First-principles data

With r²SCAN, we obtain for a single O atom inserted into amorphous Ni$_{55}$W$_{45}$ (one cell, deepest site, nearby atoms: W (2.06, 2.19, 2.21, 2.23, 2.46 Å)) (remark: a most stable site has a host atom moved to another place, and a lower one may have been missed; a learned potential made the glass) a ν$_{min}$ of the three O modes (host fixed) of 277 cm^-1, a frequency of the second-lowest of the three oxygen vibrational modes with the host held fixed of 286 cm^-1 and a highest of the three O vibrational frequencies with host atoms fixed of 469 cm^-1.